PBE+D3 run on rhombohedral CdHgSSe (R3m, #160), (11-20)-oriented surface, 8.5 Å thick finished: ionization potential = 5.76 eV
LAK run on In2GaAl2P5 (R3m), (11-20) surface, 4.0 Å film finished: ionization potential = 6.06 eV